Calculations on the fcc Cu(111) / 3 N atoms per nm² / fcc Cu(111) junction (listed from the bottom up, close-packed rows parallel, the two leads aligned) with RPBE (remark: the same calculation in r2SCAN missed its lab check; an idealized interface) yield a work of separation (at the weakest cut) of 1.98 J/m².

With DFT-r2SCAN, we obtain for the (33-61) twin in WC-type TaN (remark: not checked against measurements; the cut leaves faces that lie above the crystal's plain ones) a work of separation of 4.26 J/m².